Computed values

## substrate-free Hf0.5Zr0.5O2 film 6 cation layers thick, cut parallel to the (101) plane of the tetragonal P42/nmc crystal, indexed on a 3.6 × 3.6 × 5.2 Å cell, Hf and Zr in alternate planes, bare, doped with 1 Ta for Hf and 1 N for O per 45 Å² cell, dopants in the outermost cation layer
r2SCAN+rVV10 results
remark: not checked against measurements; the doped film is only metastable; the k-mesh can miss a band edge
ionization energy (IE) on the side nearer the dopant atoms: 6.97 eV
ionization potential on the side away from the dopants: 6.73 eV
electron affinity of the surface near the dopants: 3.00 eV
EA (far face): 2.76 eV
calculated electronic band gap (counting any surface states): 3.98 eV

## freestanding ZrO2 membrane with (001) faces and 6 cation layers, derived from the antipolar orthorhombic Pbca polymorph, indexed with a = 10.1 Å, b = 5.3 Å, c = 5.1 Å, no adsorbates, Gd-doped in the second cation layer, 2 Gd on Zr sites and 1 O vacancy per 53 Å² cell
one-shot HSE06 on r2SCAN+rVV10 orbitals and geometries results
remark: not checked against measurements; the k-mesh can miss a band edge; 4f levels left out
ionization energy (IE) on the side nearer the dopant atoms: 8.56 eV
ionization potential on the side away from the dopants: 7.46 eV
electron affinity of the surface near the dopants: 3.78 eV
EA (far face): 2.68 eV
calculated electronic band gap (counting any surface states): 4.78 eV

## a free-standing (100) film of 6 cation layers cut from antipolar orthorhombic (Pbca) Hf0.5Zr0.5O2, indexed on a 10.0 × 5.2 × 5.1 Å cell, Hf and Zr in alternate planes, with 2 HF taken up on each face per 27 Å² cell
one-shot HSE06 on r2SCAN+rVV10 orbitals and geometries results
remark: this method missed its lab check; sensitive to the arrangement of H; the k-mesh can miss a band edge
IE from the bulk valence band edge (two-face mean): 8.81 eV

## substrate-free HfO2 film 6 cation layers thick, cut parallel to the (111) plane of the monoclinic P21/c crystal, adsorbate-free, 2 Gd substituted for Hf and 1 O removed per 49 Å² cell, Gd one cation layer below the outermost
r2SCAN+rVV10 results
remark: not checked against measurements; the k-mesh can miss a band edge; 4f levels left out
ionization energy (IE) on the side nearer the dopant atoms: 6.35 eV
ionization potential on the side away from the dopants: 7.18 eV
electron affinity of the surface near the dopants: 2.55 eV
EA (far face): 3.38 eV
calculated electronic band gap (counting any surface states): 3.80 eV

## substrate-free ZrO2 film 6 cation layers thick, cut parallel to the (101) plane of the tetragonal P42/nmc crystal, Al substituting Zr (1) and F substituting O (1) per 45 Å² surface cell, in the second cation layer, bare, hkl referred to 3.6 × 3.6 × 5.2 Å
r2SCAN+rVV10 results
remark: not checked against measurements; the k-mesh can miss a band edge
ionization energy (IE) on the side nearer the dopant atoms: 7.11 eV
ionization potential on the side away from the dopants: 7.15 eV
electron affinity of the surface near the dopants: 2.85 eV
EA (far face): 2.89 eV
calculated electronic band gap (counting any surface states): 4.25 eV

## 7-cation-layer free-standing (0001) slab of hexagonal wurtzite ZnO (P63mc), 2×2 cell, with 2 × (OH⁻ added on the positive face and H⁺ added on the negative face), doped with 1 Ga for Zn and 1 N for O per 36 Å² cell, dopants in the middle layers
r2SCAN+rVV10 results
remark: not checked against measurements; sensitive to the arrangement of H; the k-mesh can miss a band edge
ionization potential of the positively poled surface: 3.86 eV
ionisation potential at the negatively polarised face: 4.51 eV
EA (positive polar face): 2.85 eV
electron affinity (EA) on the face with negative polarisation charge: 3.49 eV
calculated electronic band gap (counting any surface states): 1.02 eV

## free-standing (101)-oriented anatase TiO2 film (I41/amd, 6 cation layers thick), 2×1 surface cell, unpassivated surfaces, 1 Zn_Ti and 1 V_O per 39 Å² supercell, dopants in the central layers of the slab
one-shot HSE06 on r2SCAN+rVV10 orbitals and geometries results
remark: not checked against measurements; the k-mesh can miss a band edge
depth of the valence band maximum below the higher of the two surface vacuum levels: 8.43 eV
ionization energy of the surface with the lower vacuum level: 8.34 eV

## substrate-free HfO2 film 6 cation layers thick, cut parallel to the (001) plane of the tetragonal P42/nmc crystal, indices based on a 3.6 × 3.6 × 5.2 Å unit cell, Cl substituted for 1 O per 25 Å² on each face, 2 Cl per O removed
HSE06 on r2SCAN+rVV10 geometries results
remark: this method missed its lab check; it may have no barrier to the lower form; only metastable; the k-mesh can miss a band edge
IE from the bulk valence band edge (two-face mean): 10.00 eV

## unsupported 6-cation-layer slab model of the brookite TiO2 (001) surface, indices based on a 9.2 × 5.4 × 5.1 Å unit cell, Cl substituted for 1 O per 50 Å² on each face, 2 Cl per O removed
r2SCAN+rVV10 results
remark: not checked against measurements; the k-mesh can miss a band edge
VBM depth below the mean vacuum level of the two faces: 8.54 eV
χ (mean of both faces): 5.76 eV
calculated electronic band gap (counting any surface states): 2.78 eV

## free-standing (101)-oriented anatase TiO2 film (I41/amd, 6 cation layers thick), 2×1 surface cell, unpassivated surfaces, 2 Al_Ti and 1 V_O per 39 Å² supercell, dopants in the central layers of the slab
r2SCAN+rVV10 results
remark: not checked against measurements; the k-mesh can miss a band edge
depth of the valence band maximum below the higher of the two surface vacuum levels: 7.79 eV
ionization energy of the surface with the lower vacuum level: 7.63 eV
EEA on the high-vacuum-level side of the film: 5.07 eV
depth of the conduction band minimum below the lower of the two surface vacuum levels: 4.91 eV
calculated electronic band gap (counting any surface states): 2.72 eV

## Pca2_1 Hf0.5Zr0.5O2 (111) slab in vacuum (6 cation layers), polar along c, Hf and Zr alternating plane by plane, 1×2 supercell, 2 OH⁻ added to the positive end and 2 H⁺ added to the negative end of the polarization, 2 La replacing Hf and 1 missing O per 91 Å² cell, dopants placed in the outermost cation layer at the positive end
r2SCAN+rVV10 results
remark: not checked against measurements; includes a lasting rearrangement of the host; sensitive to the arrangement of H; the k-mesh can miss a band edge
ionization potential of the positively poled surface: 6.48 eV
ionisation potential at the negatively polarised face: 6.28 eV
EA (positive polar face): 2.09 eV
electron affinity (EA) on the face with negative polarisation charge: 1.88 eV
calculated electronic band gap (counting any surface states): 4.40 eV

## Pca2_1 Hf0.5Zr0.5O2 (010) slab in vacuum (6 cation layers), polar axis c, Hf and Zr in alternate planes, 2×1 cell, bare, doped with 1 Ti for Hf per 53 Å² cell, dopants in the second cation layer
one-shot HSE06 on r2SCAN+rVV10 orbitals and geometries results
remark: not checked against measurements; the k-mesh can miss a band edge
ionization energy (IE) on the side nearer the dopant atoms: 8.67 eV
ionization potential on the side away from the dopants: 8.85 eV
electron affinity of the surface near the dopants: 3.60 eV
EA (far face): 3.78 eV
calculated electronic band gap (counting any surface states): 5.07 eV

## Pca2_1 Hf0.5Zr0.5O2 (001) slab in vacuum (6 cation layers), polar axis c, Hf and Zr in alternate planes, 1×2 cell, with 2 × (OH⁻ added on the positive face and H⁺ added on the negative face), doped with 1 Y for Hf and 1 interstitial H per 53 Å² cell, dopants in the outermost cation layer at the polarization's negative face
one-shot HSE06 on r2SCAN+rVV10 orbitals and geometries results
remark: not checked against measurements; sensitive to the arrangement of H; the k-mesh can miss a band edge
ionization potential of the positively poled surface: 7.59 eV
ionisation potential at the negatively polarised face: 6.38 eV
EA (positive polar face): 2.34 eV
electron affinity (EA) on the face with negative polarisation charge: 1.13 eV
calculated electronic band gap (counting any surface states): 5.25 eV

## substrate-free ZrO2 film 6 cation layers thick, cut parallel to the (101) plane of the tetragonal P42/nmc crystal, indexing cell: 3.6 × 3.6 × 5.2 Å, surfaces: bare, defects per 45 Å² cell: 2 Sc_Zr and 1 V_O, dopant position: outermost cation layer
r2SCAN+rVV10 results
remark: not checked against measurements; the k-mesh can miss a band edge
ionization energy (IE) on the side nearer the dopant atoms: 6.60 eV
ionization potential on the side away from the dopants: 6.81 eV
electron affinity of the surface near the dopants: 2.66 eV
EA (far face): 2.87 eV
calculated electronic band gap (counting any surface states): 3.94 eV

## 7-cation-layer free-standing (0001) slab of hexagonal wurtzite AlN (P63mc), 2×2 lateral cell, 3 adsorbed OH⁻ on the positive polar face and 3 H⁺ on the negative one, 1 Ga on Al sites per 33 Å² in the first cation layer of the positive face
one-shot HSE06 on r2SCAN+rVV10 orbitals and geometries results
remark: not checked against measurements; sensitive to the arrangement of H; the k-mesh can miss a band edge
ionization potential of the positively poled surface: 5.90 eV
ionisation potential at the negatively polarised face: 4.01 eV
EA (positive polar face): 2.71 eV
electron affinity (EA) on the face with negative polarisation charge: 0.82 eV
calculated electronic band gap (counting any surface states): 3.19 eV

## substrate-free Hf0.5Zr0.5O2 film 6 cation layers thick, cut parallel to the (001) plane of the monoclinic P21/c crystal, Hf and Zr in alternate planes, 2×1 cell, bare, doped with 1 Ce for Hf per 53 Å² cell, dopants in the outermost cation layer at the face with the lower vacuum level before doping
one-shot HSE06 on r2SCAN+rVV10 orbitals and geometries results
remark: not checked against measurements; the k-mesh can miss a band edge
surface ionization energy, face with the higher undoped-film vacuum level: 8.85 eV
E_vac − E_VBM at the face with the lower vacuum level before doping: 7.74 eV
EA on the side with the higher vacuum level before dopant incorporation: 4.34 eV
EA on the side with the lower vacuum level before dopant incorporation: 3.23 eV
calculated electronic band gap (counting any surface states): 4.51 eV

## a free-standing (-111) film of 6 cation layers cut from monoclinic (P21/c) ZrO2, bare, doped with 2 Nd for Zr and 1 O vacancy per 44 Å² cell, dopants in the middle layers
r2SCAN+rVV10 results
remark: not checked against measurements; the k-mesh can miss a band edge; 4f levels left out
depth of the valence band maximum below the higher of the two surface vacuum levels: 6.82 eV
ionization energy of the surface with the lower vacuum level: 6.54 eV
EEA on the high-vacuum-level side of the film: 3.22 eV
depth of the conduction band minimum below the lower of the two surface vacuum levels: 2.93 eV
calculated electronic band gap (counting any surface states): 3.61 eV

## Pca2_1 Hf0.5Zr0.5O2 (100) slab in vacuum (6 cation layers), polarization along c, Hf and Zr in alternating planes, 1×2 cell, clean surfaces, 2 Dy substituting for Hf and 1 O vacancy per 51 Å² cell, dopants in the central layers
r2SCAN+rVV10 results
remark: not checked against measurements; the doped film is only metastable; the k-mesh can miss a band edge; 4f levels left out
surface ionization energy, face with the higher undoped-film vacuum level: 7.42 eV
E_vac − E_VBM at the face with the lower vacuum level before doping: 7.65 eV
EA on the side with the higher vacuum level before dopant incorporation: 3.38 eV
EA on the side with the lower vacuum level before dopant incorporation: 3.60 eV
calculated electronic band gap (counting any surface states): 4.05 eV

## free-standing β-Ga2O3 (100) slab (C2/m phase) with 6 cation layers, indexed on a 12.2 × 3.0 × 5.8 Å cell, 2×1 cell, bare, 1 Sc for Ga per 35 Å² cell, dopants in the middle layers
one-shot HSE06 on r2SCAN+rVV10 orbitals and geometries results
remark: not checked against measurements; the k-mesh can miss a band edge
depth of the valence band maximum below the higher of the two surface vacuum levels: 8.18 eV
ionization energy of the surface with the lower vacuum level: 8.03 eV
EEA on the high-vacuum-level side of the film: 4.19 eV
depth of the conduction band minimum below the lower of the two surface vacuum levels: 4.03 eV
calculated electronic band gap (counting any surface states): 4.00 eV

## Pca2_1 ZrO2 (001) slab in vacuum (2 cation layers), top and bottom surfaces each with 2 adsorbed H2O per 27 Å² cell, polar direction c
HSE06 on r2SCAN+rVV10 geometries results
remark: not checked against measurements; it may have no barrier to the lower form; sensitive to the arrangement of H; only metastable; the k-mesh can miss a band edge
ionization potential of the positively poled surface: 6.29 eV
ionisation potential at the negatively polarised face: 6.61 eV
EA (positive polar face): 0.73 eV
electron affinity (EA) on the face with negative polarisation charge: 1.05 eV
calculated electronic band gap (counting any surface states): 5.56 eV

## a free-standing (110) film of 6 cation layers cut from rutile (P42/mnm) SnO2, 2×1 cell, bare, doped with 1 Zn for Sn and 1 O vacancy per 43 Å² cell, dopants in the second cation layer
one-shot HSE06 on r2SCAN+rVV10 orbitals and geometries results
remark: not checked against measurements; the k-mesh can miss a band edge
ionization energy (IE) on the side nearer the dopant atoms: 8.56 eV
ionization potential on the side away from the dopants: 8.62 eV
electron affinity of the surface near the dopants: 6.36 eV
EA (far face): 6.43 eV
calculated electronic band gap (counting any surface states): 2.20 eV

## free-standing β-Ga2O3 (-201) slab (C2/m phase) with 6 cation layers, 2 excess O per face, as peroxide, per 45 Å² cell, 2×1 supercell, hkl referred to 12.2 × 3.0 × 5.8 Å
r2SCAN+rVV10 results
remark: the same calculation in HSE06 missed its lab check; the k-mesh can miss a band edge
IE from the bulk valence band edge (two-face mean): 9.77 eV

## substrate-free HfO2 film 6 cation layers thick, cut parallel to the (001) plane of the monoclinic P21/c crystal, unpassivated slab, 2×1 in-plane supercell, 2 In in place of Hf and 1 missing O per 53 Å², dopants in the second cation plane
r2SCAN+rVV10 results
remark: not checked against measurements; the k-mesh can miss a band edge
ionization energy (IE) on the side nearer the dopant atoms: 7.38 eV
ionization potential on the side away from the dopants: 7.01 eV
electron affinity of the surface near the dopants: 4.40 eV
EA (far face): 4.03 eV
calculated electronic band gap (counting any surface states): 2.99 eV

## free-standing 6-cation-layer film of hexagonal P-3m1 La2O3 with (0001) faces, bare (2×2) cell, 1 Y_La per 53 Å², dopants in the cation layer beneath the outermost one, indexed on a 3.9 × 3.9 × 6.1 Å cell
one-shot HSE06 on r2SCAN+rVV10 orbitals and geometries results
remark: not checked against measurements; the k-mesh can miss a band edge
ionization energy (IE) on the side nearer the dopant atoms: 6.33 eV
ionization potential on the side away from the dopants: 6.31 eV
electron affinity of the surface near the dopants: 0.87 eV
EA (far face): 0.85 eV
calculated electronic band gap (counting any surface states): 5.46 eV